Calculated properties

At the PBEsol level, Si substituting for As (site 2 of 3) in SrPt4As6 (C2/c) (1 in 24) shows a theoretical occupied-unoccupied gap of 0.000 eV.